Computed values

slab model of the tetragonal HfO₂ (101) surface (P42/nmc, free-standing, 6 cation layers), indexed on a 3.6 × 3.6 × 5.2 Å cell, bare, doped with 1 Ce for Hf per 45 Å² cell, dopants in the second cation layer by one-shot HSE06 on r2SCAN+rVV10 orbitals and geometries (remark: the same calculation in r2SCAN+rVV10 missed its lab check; the doped film is only metastable) -> segregation energy from the film's middle (negative if favorable) -0.047 eV per Ce